Calculated properties

## orthorhombic Zn2CuPd6 in No. 69, neutral copper-on-palladium antisite (Cu_Pd) (next to 2 Cu, 8 Pd and 2 Zn), 27-site supercell
r²SCAN results
N(E) within ~0.4 eV of EF: 0.473 states/eV per atom

## orthorhombic Ni5PtMn2 in No. 55
optPBE-vdW results
N(E) within ~0.4 eV of EF: 1.076 states/eV per atom
spin polarization near the Fermi level: 17.01 %
highest spin moment of any atom: 3.164 μB

## Sr2Ir2GaSi in P4mm
mBEEF results
N(E) within ~0.4 eV of EF: 0.451 states/eV per atom

## triclinic BiPt14Si20 in No. 1, well-separated dopants
PBEsol results
N(E) within ~0.4 eV of EF: 0.278 states/eV per atom

## tetragonal InZn7Sr2 in No. 115
LDA results
N(E) within ~0.4 eV of EF: 0.470 states/eV per atom

## orthorhombic AgAu2Sr5 in No. 69, nickel atom occupying a gold lattice site (Ni_Au), 1/8 substitution
r²SCAN results
N(E) within ~0.4 eV of EF: 0.621 states/eV per atom

## orthorhombic Ni14MoV in No. 44
PBEsol results
N(E) within ~0.4 eV of EF: 1.511 states/eV per atom
VNi7–MoNi7 mixing energy (P-6m2 endmembers as reference): -1.501 meV/atom

## orthorhombic Sn2Ca7GeN2 in No. 65, neutral calcium vacancy (V_Ca) (site 3 of 4), 24-site supercell
HSE03 results
N(E) within ~0.4 eV of EF: 0.336 states/eV per atom

## orthorhombic Zn3PtY2 in No. 25, neutral zinc vacancy (V_Zn) (next to 2 Pt and 1 Zn), 24-site supercell
HISS results
N(E) within ~0.4 eV of EF: 0.528 states/eV per atom

## rhombohedral PbMo3Nb3Ge in No. 146
r²SCAN+SOC results
N(E) within ~0.4 eV of EF: 0.434 states/eV per atom

## rhombohedral Pt3Sr in No. 166, neutral strontium vacancy (V_Sr) (20-fold site), 36-site supercell
r²SCAN results
N(E) within ~0.4 eV of EF: 0.560 states/eV per atom

## monoclinic TiTa5C5Si in No. 8, oxygen atom occupying a carbon lattice site (O_C) (site 4 of 5), 20% O substitution
r²SCAN results
N(E) within ~0.4 eV of EF: 0.336 states/eV per atom